gaseous CrCp(NH2)⁻, sextet, anion of: amido(cyclopentadienyl)chromium; ωB97X-D3(BJ); shortest Cr-C distance (center to ligand) 2.421 Å; longest Cr-C distance (center to ligand) 2.750 Å; Cr-N distance 2.014 Å; Cp-Cr-N angle 145 degrees